Simulation summary

hydroxylated monoclinic HfO2(-111), with 2.3 terminal OH, 2.3 bridging OH and 2.3 H2O per nm², C atom (in C2H6Al; bonded to 3 H and Al; C-Al 1.98 Å) of the adsorbed product of the step O-H* + AlMe3 → O-AlMe2* + CH4, coverage 0.76 per nm² | PBEsol ΔSCF on r²SCAN+rVV10 geometries (remark: its lab check passed, but had no case like this; the product may have lower forms) | BE(C 1s) relative to E_vac of the surface prior to adsorption (single-line experimental calibration): 288.23 eV
clean β-Si3N4(10-10) surface, C atom (in C2H5; bonded to 3 H and C) of reacted ZnEt2 (split into C2H5Zn (on N) and C2H5 (on Si)), coverage 0.76 per nm² | r²SCAN ΔSCF on r²SCAN+rVV10 geometries (remark: its lab check passed, but had no case like this; other products may be lower) | BE(C 1s) relative to E_vac of the surface prior to adsorption (single-line experimental calibration): 290.43 eV
pristine Pt(111), C atom (bonded to 3 H and Si; one of 2 alike) of intact adsorbed SiMe2(NMe2)2, coverage 0.94 per nm² | RPBE ΔSCF on r²SCAN+rVV10 geometries (remark: its lab check passed, but had no case like this) | BE(C 1s) relative to the Fermi edge with single-line experimental calibration: 284.23 eV
OSiMe3- and OH-terminated amorphous SiO2 (2.1 and 2.1 per nm², respectively), C atom (in C3H6O2; bonded to 2 O and C, and to C of the surface) of reacted EtCOOH (turned into C4H9O2 (with CH3 from the slab, on Si)), coverage 0.69 per nm² | r²SCAN ΔSCF on r²SCAN+rVV10 geometries (remark: its lab check passed, but had no case like this; one small patch, and a learned potential made the glass; the surface is metastable, as it has a lower form; other products may be lower) | BE(C 1s) relative to E_vac of the surface prior to adsorption (single-line experimental calibration): 292.62 eV